Computed values

non-crystalline InGaZnO4, Ga atom (bonded to 5 O; 3.64 Å from the defect) at interstitial H (charge +1; as a hydroxyl; nearest metals Ga at 2.6 Å, In at 2.6 Å, Zn at 2.6 Å, Zn at 2.9 Å and Ga at 3.2 Å)
functional: LAK on r2SCAN geometries
remark: such values missed their lab check; a learned potential made the glass; includes a lasting rearrangement of the glass
quadrupole coupling C_Q of ⁷¹Ga: 18.4 MHz